First-principles data

CoV2S6 (C2/m, #12)
functional: r2SCAN+D3(BJ)
volume per atom: 17.1 Å³ per atom

Cr3CP (Cmcm, #63), magnetic ordering: ferromagnetic
functional: v2-sregTM
D(E) averaged from about 0.4 eV below to about 0.4 eV above E_F: 0.868 states/eV per atom
electron spin polarization in an energy window around E_F: 7.52 %
maximum local spin moment: 0.946 Bohr magnetons